DFT results

At the r2SCAN+rVV10 level, P42/nmc tetragonal ZrO₂, Ni on 6.25% of cation sites, compensating O vacancies on 3.12% of O sites (stress-free, one quasi-random Zr30Ni2O62 cell) shows an effective coordination number of Ni of 4.9, a mean bond length of Ni of 2.043 Å, an effective coordination number of Zr of 6.7, a mean bond length of Zr of 2.149 Å, an effective coordination number of O of 3.4 and a mean bond length of O of 2.144 Å. At the r2SCAN+rVV10 level, Ni-doped monoclinic Hf₀.₅Zr₀.₅O₂ (P21/c) with Ni on 6.25% of cation sites and charge-compensating vacancies on 3.12% of O sites (stress-free, one quasi-random Hf15Zr15Ni2O62 cell) shows an effective coordination number of Ni of 5.3, a mean bond length of Ni of 2.051 Å, an effective coordination number of Hf of 6.6, a mean bond length of Hf of 2.123 Å, an effective coordination number of Zr of 6.5 and a mean bond length of Zr of 2.129 Å. At the r2SCAN+rVV10 level, P42/nmc tetragonal HfO₂, Ni on 3.12% of cation sites, compensating O vacancies on 1.56% of O sites (stress-free, one quasi-random Hf31NiO63 cell) (remark: the tetragonal cell is distorted, and is tetragonal only on average) shows an effective coordination number of Ni of 4.6, a mean bond length of Ni of 2.035 Å, an effective coordination number of Hf of 6.6, a mean bond length of Hf of 2.129 Å, an effective coordination number of O of 3.3 and a mean bond length of O of 2.129 Å. According to r2SCAN+rVV10, P42/nmc tetragonal ZrO₂, Ni on 9.38% of cation sites, compensating O vacancies on 4.69% of O sites (stress-free, one quasi-random Zr29Ni3O61 cell) has an effective coordination number of Ni of 4.5, a mean bond length of Ni of 2.044 Å, an effective coordination number of Zr of 6.8, a mean bond length of Zr of 2.151 Å, an effective coordination number of O of 3.4 and a mean bond length of O of 2.144 Å. According to r2SCAN+rVV10, P42/nmc tetragonal ZrO₂, Ni on 3.12% of cation sites, compensating O vacancies on 1.56% of O sites (stress-free, one quasi-random Zr31NiO63 cell) has an effective coordination number of Ni of 4.8, a mean bond length of Ni of 2.066 Å, an effective coordination number of Zr of 6.7, a mean bond length of Zr of 2.154 Å, an effective coordination number of O of 3.4 and a mean bond length of O of 2.152 Å.